According to Stillinger-Weber (force field), 10H-ZnS [P63mc] (+1.5% biaxial strain in the (0001) plane) has an E(ε) − E(0) of 2.593 meV/atom and an average in-plane normal stress (+ tensile, − compressive) of 1.394 GPa.

At the PET-OMat-S+D3(BJ) (machine-learned potential) level, monoclinic WMoSi4 [No. 3] (+1.5% uniaxial strain parallel to [100]) shows an E(ε) − E(0) of 3.323 meV/atom and a σ (uniaxial, tension positive) of 5.274 GPa.